Simulation summary

Task: estimate the HSE06 hybrid DFT result for an As vacancy near the Al2O3/Ga-terminated GaAs(001) interface (4.7 Å into the GaAs from interface 1, the upper cation-terminated (001) face of GaAs against Al2O3, at a site bonded to 4 Ga) (remark: one site in one model; this method missed its lab check).
Answer: ε(+1/-1) − E_VBM, GaAs 0.69 eV, CTL (+1/-1) depth below the GaAs CBM 0.56 eV, defect level (+1/-1) above EV of a-Al2O3 3.43 eV and E_CBM(a-Al2O3) − ε(+1/-1) 2.01 eV

Q: What does HISS give for a •As≡Ga3 dangling bond with an added F, near the interface of HfO2 on GaAs(110) (0.9 Å into the GaAs from interface 1, the upper (110) face of GaAs against HfO2) (remark: one site in one model; one charge is only metastable; a lower structure may be missing; the passivant also bonds to other atoms; the passivant doesn't stay bonded at the defect; the defect moves or rebonds away from this site; the same calculation in HSE06 missed its lab check)?
A: The ε(0/-1) − E_VBM, GaAs is -0.22 eV.